First-principles data

compound & symmetry & case & functional & result \\
\hline
Sn2Co6B & Fm-3m & - & r²SCAN & ΔE_f 0.09 eV/atom \\
Cr3Ni12Zn & P4/mmm & elements: metals & r²SCAN & formation energy E_f of the most favorable swap defect between two different elements -0.05 eV \\
Zn2IrLi & Fm-3m & - & r²SCAN & ΔE_f -0.37 eV/atom \\
ordered LaNi2Sn1.5Ge0.5(1 1 2) surface & P-4m2 & - & the study of adsorption in HSE06+D4 (starting from r2SCAN's structures) & energy of adsorption of hydrogen from D4-corrected HSE06 -0.53 eV; HSE06-D4 adsorption energy of CO -1.90 eV; hydrogen adsorption energy minus CO adsorption energy from HSE06 with the D4 dispersion correction 1.37 eV \\